Computed values

MACE-MPA-0+D3(BJ) (machine-learned potential) gives ZrSn2S4Se2 (P3m1) (+3% uniaxial strain along [11-20]) a lowest optical phonon at the zone centre (negative if imaginary) of 21.00 cm⁻¹.

DFT-r2SCAN gives SrBi2O6 (#162) (+4.5% equibiaxial strain in (10-10), other strain components zero) a lowest optical phonon at the zone centre (negative if imaginary) of 74.74 cm⁻¹.

DFT-HSE06 predicts that RbNaGa2Si2 (#99) (remark: doubtful) has a density of states within about 0.2 eV of the Fermi level of 0.075 states/eV per atom.

DFT (LDA) predicts that MoAl (Pm-3m) has a volume of 14.6 Å³ per atom.

SevenNet-l3i5 (machine-learned potential) predicts that ErTlSe2 (R-3m) has a formation energy of -1.38 eV per atom.

rVV10 predicts that CaCdAsCl (R-3m) (on the lattice of CaZnAsCl) has a theoretical band gap of 1.11 eV.

SevenNet-l3i5+D3(BJ) (machine-learned potential) predicts that Hg2Br3I (Cm) (at 1 GPa) has a lowest optical phonon at the zone centre (negative if imaginary) of 17.58 cm⁻¹.

WC predicts that Ta3W2Ru (P4/mmm) has a density of states within about 0.2 eV of the Fermi level of 0.537 states/eV per atom.

r²SCAN+SOC gives Ti4GaSn (#12) a density of states within about 0.2 eV of the Fermi level of 0.588 states/eV per atom.

GFN1-xTB (tight binding) gives zinc-blende SiGe (+0.75% uniaxial strain parallel to [110]) a volume of 23.2 Å³ per atom.

DFT-PBEsol predicts that Cd3HgS2Se2 (#160) (remark: without LO-TO splitting) has a highest zone-center phonon frequency of 284 cm⁻¹.

DFT-r2SCAN predicts that TiTaWRu3 (#156) has a density of states within about 0.2 eV of the Fermi level of 1.185 states/eV per atom, a Drude plasma energy (mean over directions) of 3.616 eV, a Drude plasma energy (in the basal plane) of 3.482 eV, a Drude plasma energy (along c) of 3.870 eV, a resistivity times mean free path, ρλ (mean over directions) of 10.12 10⁻¹⁶ Ω m² and a resistivity times mean free path, ρλ (in the basal plane) of 10.89 10⁻¹⁶ Ω m².

DFT-PBEsol predicts that LaSc5N6 (#164) has a volume of 12.1 Å³ per atom.

DFT-r2SCAN predicts that Zn2Ga2Sn2Sb5P (#5) has a density of states within about 0.4 eV of the Fermi level of 0.078 states/eV per atom.

PET-OMAD-S (machine-learned potential) predicts that RbAgTe (P4/nmm) has an elastic constant C44 of 7.82 GPa, a Poisson's ratio (Hill average) of 0.289, a longitudinal speed of sound in a polycrystal of 2.538 km/s, a transverse speed of sound in a polycrystal of 1.383 km/s and an elastic Debye temperature of 145.4 K.

r²SCAN+D3(BJ) gives HgZn3Te2S2 (#8) an energy of mixing from HgZn3S4 and HgZn3Te4 in the Cm structure of 72.60 meV/atom.